1. Cs2TlAlCl6 [Fm-3m], +1.5% biaxial strain in the (111) plane, other dimensions held: DD-PBE0 calculated band gap 6.14 eV
2. Ag2HgSiSe2Te2 [Pm], -1.2% uniaxial strain along [001]: DFT (r2SCAN) volume 28.4 Å³ per atom
3. Cu2CoS3 [Pmmn]: DFT (r2SCAN) volume 17.9 Å³ per atom
4. ScMnRh2 [P4/mmm]: PET-OMat-S (machine-learned potential) (remark: without LO-TO splitting) highest zone-center phonon 250 cm⁻¹
5. C18H12Br4 [P-1]: r2SCAN+rVV10 volume 12.5 Å³ per atom
6. Y5Ti3Sb8 [R-3m]: MACE-MPA-0 (machine-learned potential) shear modulus (Hill average) 37.01 GPa, Young's modulus (Hill average) 92.82 GPa, elastic constant C11 108.9 GPa, elastic constant C12 29.32 GPa, elastic constant C13 48.50 GPa, elastic constant C33 96.04 GPa
7. AuBiO2 [P21/m]: DD-r2SCANH calculated band gap 2.01 eV
8. GeSn3TeSe3 [Immm]: DFT (r2SCAN) density 5.933 g/cm³, mean distance to the nearest neighbour 2.864 Å, lattice constant a 8.535 Å, lattice constant b 8.602 Å, lattice constant c 12.10 Å
9. C7H5P [Pc]: HSE06+D3 bulk modulus 7 GPa
10. AgAl2S4 [P-42m]: MACE-MPA-0 (machine-learned potential) volume 22.8 Å³ per atom
11. aluminum (Al) [R-3m]: DFT-PBEsol elastic constant C13 56.36 GPa, elastic constant C33 125.9 GPa, elastic constant C44 19.46 GPa, Poisson's ratio (Hill average) 0.350, longitudinal speed of sound in a polycrystal 6.517 km/s, transverse speed of sound in a polycrystal 3.133 km/s; vs lab value: Al (Fm-3m): Poisson's ratio = 0.345 (isotropic), longitudinal speed of sound = 6.42 km/s (approximate); Al (phase not stated): transverse speed of sound = 3040 m/s (polycrystal, 293 K, isotropic, unbounded solid)
12. LaNa3Se3 [R-3]: DFT-PBEsol extinction coefficient at 193 nm 1.909
13. InMnVF6 [P-31c]: DFT-PBEsol magnetic moment 0.78 μB per atom
14. NpTe [Fm-3m]: hybrid DFT (HSE06) calculated band gap 0.00 eV
15. In3Ga3Se4Te2 [Cm]: PET-MAD-S 1.6+D3(BJ) (machine-learned potential) lowest optical phonon at the zone centre (negative if imaginary) 40.61 cm⁻¹
16. KHfS2 [R-3m]: hybrid DFT (HSE06) calculated band gap 0.00 eV
17. V2CrFe [Fm-3m], +3% shear strain between [110] and [001]: DFT (r2SCAN) mean distance to the nearest neighbour 2.445 Å, shortest distance from V to its first shell of neighbours 2.443 Å, longest distance from V to its first shell of neighbours 2.518 Å
18. BaPd2Si2 [P4/nmm]: DFT (r2SCAN) formation energy -0.66 eV per atom
19. WPt2Cd [P4/mmm]: HISS calculated band gap 0.00 eV
20. tungsten digermanide (WGe2) [I4/mmm], -2.4% biaxial strain in the (110) plane: hybrid DFT (HSE06) density of states within about 0.2 eV of the Fermi level 0.076 states/eV per atom, energy relative to the unstrained cell 29.54 meV/atom, mean in-plane stress, positive in tension -14.00 GPa
21. SrMgAg5 [I-4m2], +0.5% biaxial strain in the (001) plane: DFT-PBEsol volume 20.1 Å³ per atom
22. Cu3Bi [I4/mmm]: DFT (LDA) formation energy 0.26 eV per atom
23. Au7Cu [Fmmm]: EAM (force field) bulk modulus 165 GPa
24. ScTi3Bi2P2 [P3m1]: HSE12s calculated band gap 0.00 eV
25. Ca3LaTe4 [Cmmm]: vdW-DF2 density of states within about 0.2 eV of the Fermi level 0.354 states/eV per atom
26. CuAl3P2Te2 [P-4m2]: hybrid DFT (HSE06) elastic constant C33 99.02 GPa, elastic constant C44 42.52 GPa, Poisson's ratio (Hill average) 0.286, longitudinal speed of sound in a polycrystal 5.383 km/s, transverse speed of sound in a polycrystal 2.948 km/s, elastic Debye temperature 340.2 K
27. Ti4AlGeC2 [P-6m2]: mBEEF density of states within about 0.2 eV of the Fermi level 0.371 states/eV per atom
28. ScTlF6 [R-3]: ωB97X calculated smallest direct gap 11.61 eV
29. Ti2Nb2IrCu [P4/mmm]: PET-MAD-S 1.6 (machine-learned potential) formation energy -0.30 eV per atom
30. MgV2O2F8 [C2/m], at 1 GPa: r2SCANh calculated smallest direct gap 4.639 eV
31. C4H9NO2Se [P-1]: r2SCAN+D3(BJ) lattice constant a 5.188 Å, lattice constant b 5.461 Å, lattice constant c 11.46 Å, density 2.010 g/cm³, mean distance to the nearest neighbour 1.152 Å, shortest distance from C to its first shell of neighbours 1.087 Å
32. half-Heusler DyAuPb: hybrid DFT (HSE06) density of states within about 0.2 eV of the Fermi level 2.353 states/eV per atom, spin polarisation near the Fermi level -96.80 %, largest spin moment on one atom 4.926 μB